Compound; Symmetry; Case; Theory; Remark; Result; measured
O3W; R-3c, #167; -; DFT (PBEsol); -; ΔH_f -2.2 eV/atom; O3W (monoclinic, P21/c): formation enthalpy -842.7 kJ/mol, or -2.184 eV/atom (298 K)
ordered CdTe0.5Se0.5; P4/nmm, #129; 2 + 2 superlattice; PW91; -; calculated band-gap energy 0.0 eV; -
ZrAsBr; -; sheet, two layers, parallel, As over As; HSE06@PBE; doubtful; electron affinity χ 3.2 eV; -
SnGeTe2; R3m; 1 + 1 superlattice; PET-OMat-S (machine-learned potential); -; mean atomic volume 31 Å^3/atom; -